W(CO)6 on the (101) surface of α-cristobalite SiO2 carrying 4.9 F atoms per nm² (adsorbed without dissociation, 0.61/nm²) was studied in RPBE-D3//r2SCAN+rVV10 (remark: not checked against measurements), where its adsorption energy (negative if bound) equals -0.45 eV.
Within optB88-vdW//rev-vdW-DF2, Al(CH3)3 on the (211) surface of rhodium precovered with 5.6 aluminum atoms per nm² (in-plane cell area 1.07 nm²) (remark: the same calculation in rev-vdW-DF2 missed its lab check on clean surfaces; a pose with a barely broken bond is lower; an adsorbed state may be short-lived; it may split as it lands) is found to have an adsorption energy E_ads (negative = bound) of -1.40 eV and an adsorption energy difference from the bare surface (positive if weaker) of 0.84 eV.
Within optB88-vdW//rev-vdW-DF2, the CH3I–TiSi2(131) adsorption system (Strukturbericht C54 substrate, Si/Ti termination, Miller indices in the a < b < c setting) (remark: the same calculation in rev-vdW-DF2 missed its lab check) is found to have an adsorption energy E_ads (negative = bound) of -1.13 eV and an energy of formation from CH4(g), HI(g) and H2(g) of -0.50 eV.
adsorbed CH3 on the Si-terminated tetragonal-phase MoSi2(112) slab with a preadsorbed C6H6 coverage of 1.8 nm⁻² (in-plane cell area 1.65 nm²) was studied in r2SCAN+rVV10//rev-vdW-DF2 (remark: the same calculation in rev-vdW-DF2 missed its lab check on clean surfaces; an adsorbed state may be short-lived), where its adsorption energy E_ads (negative = bound) equals -2.48 eV.
Within r2SCAN+rVV10//rev-vdW-DF2, CH3CH(CH3)OH adsorbed on Ir(111) precovered with 2.9 CH2CHCH2 per nm² (1.03 nm² cell) (remark: the same calculation in rev-vdW-DF2 missed its lab check on clean surfaces; the layer rearranges into a higher form than its reference, and a lower one may exist) is found to have an adsorption energy E_ads (negative = bound) of -0.72 eV and an adsorption energy difference from the bare surface (positive if weaker) of 0.37 eV.
Within HSE06-D3//r2SCAN+rVV10, BCl3 adsorbed on bare monoclinic WO3(001) (coverage 0.92 per nm², intact) (remark: not checked against measurements) is found to have an adsorption energy (negative if bound) of -0.90 eV.
Within HSE06-D3//r2SCAN+rVV10, SiH3(ads) on bare monoclinic-phase ZrO2(-111) (adsorbed without dissociation, 0.75/nm²) (remark: not checked against measurements) is found to have an adsorption energy (negative if bound) of -1.90 eV.
Within rev-vdW-DF2, Ni(acac)2 adsorbed on Ni/Si-terminated NiSi(111) precovered with 3.9 CH3 per nm² (1.54 nm² cell, acac: acetylacetonate) (remark: this method missed its lab check on clean surfaces) is found to have an adsorption energy E_ads (negative = bound) of -1.39 eV and an adsorption energy difference from the bare surface (positive if weaker) of 1.07 eV.